Simulation summary

Within r2SCAN on r2SCAN+rVV10 geometries, a C atom (in C2F3O2; bonded to 3 F and C) of the adsorbed product of the step OH* + CF3COOH → O2CCF3* + H2O on hydroxylated (1̄11) surface of monoclinic HfO₂ with 2.3 terminal and 2.3 bridging OH groups per nm² (coverage 0.76 per nm²) (remark: the product may have lower forms) is found to have a Bader charge of C (ground state) of 1.89 e, a Bader charge of C (with the core hole, counting its charge) of 0.94 e and an adsorbate's gain of Bader electrons with the core hole (which overstates the charge transfer) of 0.14.

Within transition-state theory on r2SCAN+rVV10, MoO2Cl2 adsorbed on a full inhibitor layer of dichlorodimethylsilane (bound by SiMe2Cl2 + H* → SiC2H6Cl* + HCl; 2.8 per nm²), less one molecule per cell, on a-SiO₂ (4.1 OH/nm²) (1.45 nm² cell, gas at 10 Pa) (remark: not checked against measurements; one patch of a glass that a learned potential made; the slab has a lower form; with estimated vibrations) is found to have a log10 of the equilibrium fractional coverage by the intact molecule, ignoring reactions (400 °C) of -8.2.

Within r2SCAN + Boltzmann transport with electron-phonon scattering, Cu (Fm-3m) (remark: this method missed its lab check on Hall coefficients for a constant mean free path) is found to have an ordinary weak-field Hall coefficient at 295 K (negative if electron-like) of -0.399 ×10⁻¹⁰ m³/C and a phonon-limited Hall mobility at 295 K of 24 cm²/(V s).

The 12 O atoms (those within 4 Å of the defect) at an O vacancy (charge +2; the missing O was bonded to 2 In, 1 Ga and 1 Zn; nearest metals Ga at 2.0 Å, In at 2.1 Å, In at 2.5 Å, Zn at 2.6 Å and Zn at 3.2 Å) in amorphous mixed oxide of indium, gallium and zinc in the atomic proportions 4:2:3 was studied in r²SCAN (remark: not checked against measurements; a learned potential made the glass; without the cell's charged background, about 0.2 eV higher per unit of positive charge), where its mean initial-state O 1s binding-energy shift (relative to the same atoms without the defect) equals 0.21 eV.